{"formula": "amorphous Si3N4 with 4.3 NH2 and 4.3 NH per nm²", "case": "band of the symmetric N-H stretch of NH2 bonded to Si (2 modes per cell) at the reacting site before the step N-H* + Hf(NMe2)4 → N-Hf(NMe2)3* + HNMe2, 1.2 nm² cell", "xc": "DFT (PBEsol)", "remark": "one small patch, and a learned potential made the glass", "bond length averaged over the stretching bonds [Å]": 1.023}
{"formula": "amorphous In-Ga-Zn oxide (In:Ga:Zn = 1:4:1)", "case": "O atom (bonded to 3 Ga and 1 Zn at 1.89 to 2.26 Å), defect-free, quenched sample 8", "xc": "HSE06 on r2SCAN geometries", "remark": "such values missed their lab check; a learned potential made the glass; the sign means little, as η is near 1", "NQCC C_Q for ¹⁷O [MHz]": 2.80}
{"formula": "non-crystalline Hf0.5Zr0.5O2 layer over a non-crystalline SiO2 underlayer", "case": "Zr atom (bonded to 1 H at 1.94 Å and 6 O at 2.13 to 2.67 Å; bonded to the added H; 5.5 Å into the amorphous Hf0.5Zr0.5O2 from the interface) at interstitial H (charge -2; spin moment 1 μB; 4.5 Å into the amorphous Hf0.5Zr0.5O2 from the interface) in a stack", "xc": "PBEsol ΔSCF on HSE06 geometries", "remark": "atoms' shifts narrowly missed their lab check; one small model of the interface; includes a wider rearrangement of the stack", "initial-state contribution to the Zr 3d core-level shift relative to the same atom without the defect [eV]": -0.68, "core-hole screening contribution to the Zr 3d shift with respect to the same atom in the absence of the defect [eV]": -0.65}
{"formula": "amorphous In-Zn mixed oxide with a molar In-to-Zn ratio of 1:5", "case": "O atom (bonded to 1 In and 3 Zn; 3.32 Å from the defect) at an O vacancy holding two H (charge +2; as one H on metal and a hydroxyl; the missing O was bonded to 4 Zn; nearest metals Zn at 1.7 Å, Zn at 2.0 Å, Zn at 2.2 Å, Zn at 2.6 Å and In at 3.1 Å)", "xc": "DFT (r2SCAN)", "remark": "such values missed their lab check; a learned potential made the glass; includes a lasting rearrangement of the glass", "NQCC C_Q for ¹⁷O [MHz]": -2.69, "quadrupolar asymmetry": 0.12}